crystal  method  remark  result
Si0.74Mg0.21Ge0.05O1.79 glass  r²SCAN with HSE06's shift  a learned potential made the glass  calculated Tauc gap 6.07 eV; refractive index at 633 nm 1.514
Si0.73P0.27O2.135 glass  r²SCAN with HSE06's shift  a learned potential made the glass  calculated Tauc gap 7.65 eV; refractive index at 633 nm 1.489
Hf0.52Y0.29Lu0.1Al0.09O1.76 glass  r²SCAN with HSE06's shift  a learned potential made the glass  calculated Tauc gap 5.52 eV; refractive index at 633 nm 2.033
Ta0.88Zr0.12O2.44 glass  r²SCAN with HSE06's shift  a learned potential made the glass  calculated Tauc gap 4.66 eV; refractive index at 633 nm 2.121
Ti0.68La0.32O1.84 glass  r²SCAN with HSE06's shift  a learned potential made the glass  calculated Tauc gap 4.24 eV; refractive index at 633 nm 2.270
Sb34Se30Te36 glass  r²SCAN with HSE06's shift  a learned potential made the glass; this method failed a lab check: Tauc gap, between like materials  calculated Tauc gap 0.771 eV
La0.47Zr0.3Hf0.15Si0.08O1.765 glass  r²SCAN with HSE06's shift  a learned potential made the glass  calculated Tauc gap 5.31 eV; refractive index at 633 nm 2.071
Al0.27Mg0.25Si0.25P0.23O1.73 glass  r²SCAN with HSE06's shift  a learned potential made the glass  calculated Tauc gap 6.56 eV; refractive index at 633 nm 1.554